formula; symmetry; system; method; remark; electron effective mass m* [m_0]
Ag2HfS2Se; C2/m, no. 12; uniaxially strained by +2% along [010], zero transverse strain; r2SCAN; doubtful; 0.53
C8H6Cl4; P-1, no. 2; -; LDA; doubtful; 2.22
Mg7SnO8; R-3m, no. 166; -; HSE06; -; 0.57
Zn3Se2Te; P3m1; -; LDA; -; 0.09
GeHfO3; Pm-3m, no. 221; under 12 GPa pressure; HSE06; -; 0.29
gamma-TaNO; -; (100) in-plane biaxial strain of +0.8%; r2SCAN; -; 1.22
C8H6CrSe4; P-1, no. 2; -; LDA; doubtful; 1.47
C2HCl5; Pnma, no. 62; uniaxially strained by +2.4% along [001], zero transverse strain; r2SCAN+D3(BJ); -; 1.74
Ca8Bi3SbO2; Amm2; -; r2SCAN; -; 0.24
W3S2Se2Te2; P3m1, no. 156; under 0.5 GPa pressure; TASK; -; 0.63
Al2SSe2; I41md, no. 109; under 2 GPa pressure; AM05; -; 0.44
Hf4SnS6Se4; P3m1, no. 156; under 0.5 GPa pressure; GLLB-SC; -; 0.55
BaPtO3; P6322; -; LDA; doubtful; 1.71
Li2Si3O7; Pbcm, no. 57; uniaxially strained by +1.6% along [100], zero transverse strain; PBEsol; -; 0.55
BaHfN2O8; P-3m1, no. 164; -; AM05; -; 0.68
Zn2Sb2O7; C2/m; -; r2SCAN; doubtful: the cell may not be fully relaxed; 0.29
CaIn2Se4; P-42m, no. 111; -; HSE06; -; 0.21
C22H24S2; P-1, no. 2; -; LDA; doubtful: the result may owe much to the strain of another method's geometry; 4.20
ordered Rb0.5Na0.5PbP; P3m1, no. 156; -; r2SCAN; -; 0.18
C2H9N5S7; P-1, no. 2; -; LDA; -; 2.68
LaSc3O6; Imm2, no. 44; (010) in-plane biaxial strain of -1%; mBJ; doubtful; 6.36
ScBiO3; Cc, no. 9; under uniaxial strain of +1.5% in the [001] direction; PBEsol; -; 0.52
Tl2RbAsF6; Fm-3m, no. 225; -; MS-PBEl; -; 0.84
ordered Cs2AuAs0.5P0.5; Amm2, no. 38; -; r2SCAN; -; 0.42